[r²SCAN+rVV10] MgPbGe2O6 [C2/c]: bulk modulus = 110 GPa
[r2SCAN] CdZnNCl [Pnma]: volume = 19.5 Å³ per atom
[r²SCAN+U] Tc2Mo2Ba5O15 [P63/mmc]: volume = 14.0 Å³ per atom
[r²SCAN+U] V4LiO5 [P-1]: density = 5.06 g/cm³, energy above competing phases = 0 meV/atom
[r2SCAN] Pb4Pd3Cs2 [R-3m]: energy of formation = -0.16 eV per atom
[HSE06] WSi2N4 [P63/mmc]: calculated band gap = 2.59 eV
[r2SCAN] RhMnTlSe3 [Cmcm]: gain of the lowest order found, collinear or not, over the try's own = 0.0 meV per magnetic atom, gain of a non-collinear order with the crystal held = 0.0 meV per magnetic atom, gain of a non-collinear order over the lowest collinear one = 0.0 meV per magnetic atom, gain of a non-coplanar order over the lowest flat or collinear one = 0.0 meV per magnetic atom, lead of the lowest order, collinear or not, over parallel spins = 99 meV per magnetic atom, magnetisation with spins free to turn = 0.00 T
[r²SCAN+rVV10] BaAg2SiS4 [I-42m]: density = 4.67 g/cm³, energy above competing phases = -28 meV/atom, cohesive energy = 4.28 eV/atom
[r2SCAN] ordered CdSe0.5S0.5 [Pmc21]: volume = 27.1 Å³ per atom
[HSE06] Pb2Tm2Te3S2 [R-3m] (remark: 4f levels left out): calculated band gap = 1.66 eV
[r2SCAN] Pb2MgGd2 [P4/mbm]: volume = 28.2 Å³ per atom
[PBE] PtLa [Pnma]: energy of formation = -1.16 eV per atom [observed: PtLa (Cmcm): formation enthalpy = -199 kJ/mol (298 K, high temperature calorimetry)]
[r2SCAN] Gd6SiS7 [R3]: net moment = 0.00 μB per atom
[r²SCAN+rVV10] AlGdBr [P-3m1]: net moment = 0.00 μB per atom
[r2SCAN] PtSbSe [P213]: energy of formation = -0.47 eV per atom
[r2SCAN] Sc2SeS2 [Immm]: volume = 22.8 Å³ per atom
[HSE06] GaAuCs [I-42m]: calculated least direct gap = 0.71 eV
[r2SCAN] VFeP [Pnma]: net moment = 0.00 μB per atom
[r2SCAN] PdThAsN [P4/nmm]: energy of formation = -1.31 eV per atom
[r²SCANh] CsIBr [I4/mmm]: net moment = 0.00 μB per atom
[PBEsol] TiCsF4 [P4/mmm] (remark: the magnetic order is undecided): largest atomic moment = 0.69 μB, magnetisation = 0.11 T, size of the spin polarisation at Fermi level = 100 %, lead of parallel spins over the best other order = 0.0 meV per magnetic atom
[HSE06] thallium metaborate [P-6m2]: calculated band gap = 3.06 eV
[r²SCAN+rVV10] antifluorite beryllium carbide: calculated least direct gap = 4.64 eV
[G0W0 with the Bethe-Salpeter equation (from r²SCAN)] Y(BH4)Br2 [Imm2]: energy of the lowest direct exciton by G0W0 and the Bethe-Salpeter equation = 5.11 eV, calculated binding energy of the exciton that the optical gap counts = 1.09 eV